First-principles data

## NiSe2Br (space group C2/m)
r2SCAN+rVV10 results
Br quadrupolar coupling constant C$_{Q}$ (absolute value): 305 MHz
highest ν$_{NQR}$(Br): 155 MHz

## Cu$_{7}$Ag (space group I4/mmm)
r²SCAN results
R at λ = 450 nm: 58 %
R at λ = 550 nm: 67 %
R at λ = 633 nm: 73 %
R at λ = 650 nm: 75 %

## SrCuBi (space group P-6m2)
HSE results
theoretical band gap: 0.00 eV

## K$_{2}$CaRhO$_{4}$ (space group P2/m)
r²SCAN results
average volume per atom: 13.9 Å³/atom

## Ba$_{4}$SrHf$_{5}$O$_{15}$ (space group R-3m)
r²SCAN results
band gap pressure coefficient: 13.0 meV/GPa
theoretical dE_g/d ln V: -2.23 eV
bulk modulus: 172 GPa

## CuMnPdO$_{4}$ (space group Imma)
r2SCAN+U results
average electron effective mass: 0.72 m_e

## Cm$_{6}$OsBr$_{10}$ (space group P-1)
r2SCAN+rVV10 results
theoretical direct band gap: 0.29 eV

## MgZn$_{2}$Al (space group P4/mmm)
r²SCAN results
⟨V$_{Bader}$⟩(Mg): 5.8 Å³
⟨V$_{Bader}$⟩(Zn): 20.4 Å³
⟨V$_{Bader}$⟩(Al): 18.3 Å³

## Ti$_{2}$CrIr (space group Fm-3m)
r²SCAN results
DOS(E$_{F}$) (with SOC): 0.66 per eV per atom
spin-orbit-corrected cohesive energy E$_{coh}$: 5.37 eV/atom

## LaEuBr4 (space group C2/c)
r2SCAN+rVV10 results
NN Eu–Br separation: 3.09 Å
NN La–Br separation: 3.09 Å

## ZrTi$_{2}$Ga (space group P4/mmm)
r²SCAN results
bare conduction-electron plasma energy E$_{p}$: 2.38 eV
unscreened plasma energy (minimum over polarisation directions): 2.15 eV
lowest-energy plasmon: 16.15 eV
solar absorptivity of the opaque material: 40 %
visible transmittance T$_{vis}$ at a film thickness of 10 nm: 20 %
hyperbolic window width: 0.00 eV

## Pd$_{3}$Pt$_{2}$Zn$_{2}$ (space group C2/m)
r²SCAN results
partial DOS of Pd 4d states at E$_{F}$ per eV and Pd atom: 0.66
partial DOS of Pt 5d states at E$_{F}$ per eV and Pt atom: 0.58
partial DOS of Zn 3d states at E$_{F}$ per eV and Zn atom: 0.008

## Sr$_{5}$Fe$_{4}$WO$_{15}$ (space group C2/m)
r2SCAN+U results
Bader partial charge averaged over Sr sites: 1.64 e
Bader partial charge averaged over Fe sites: 1.94 e
Bader partial charge averaged over W sites: 3.17 e
Bader partial charge averaged over O sites: -1.27 e

## Ni4RuZn5 (space group Pmmm)
r²SCAN results
⟨V$_{Bader}$⟩(Ni): 12.0 Å³
⟨V$_{Bader}$⟩(Ru): 16.1 Å³
⟨V$_{Bader}$⟩(Zn): 11.1 Å³

## Y2Te4O11 (space group C2/c)
r²SCAN results
E(VB) − E(VB−1): 0.13 eV

## Mg$_{2}$ZnAl$_{2}$ (space group C2/c)
r²SCAN results
plasma energy ħω_p: 5.40 eV
Fermi velocity v$_{F}$ (rms): 8.42 ×10⁵ m/s
product of electrical resistivity ρ and carrier mean free path λ: 15.3 ×10⁻¹⁶ Ω m²
minimum unscreened plasma frequency: 4.54 eV
highest plasma frequency ω$_{p}$ in any direction: 6.21 eV
product of resistivity and electron mean free path along the most favourable axis: 12.1 ×10⁻¹⁶ Ω m²